Computed values

When ordered CdS0.5Te0.5 (#186) (P3m1 configuration, 50% heteroatomic pairs) is calculated with PBE+D3(BJ), the relative energy vs. the P3m1 ordering with 25% heteroatomic pairs is 2.444 meV/atom.
When ordered Sn0.5Si0.5C (#186) (P3m1 configuration, 50% heteroatomic pairs) is calculated with DFT-PBEsol, the relative energy vs. the P3m1 ordering with 25% heteroatomic pairs is -10.16 meV/atom.
When ordered Hg0.5Zn0.5Se (#156) (P3m1 configuration, 12% heteroatomic pairs) is calculated with DFT-PBE, the relative energy vs. the P3m1 ordering with 25% heteroatomic pairs is -1.111 meV/atom.
When ordered Ga0.5Al0.5N (#156) (P3m1 configuration, 12% heteroatomic pairs) is calculated with DFT-PBE, the relative energy vs. the P3m1 ordering with 25% heteroatomic pairs is -0.751 meV/atom.